DFT results

Task: estimate the SevenNet-l3i5+D3(BJ) (machine-learned potential) result for sodium aluminum titanium selenide (NaAlTiSe4) [I-4, tetragonal] (remark: without LO-TO splitting).
Answer: highest zone-center phonon frequency 363 cm⁻¹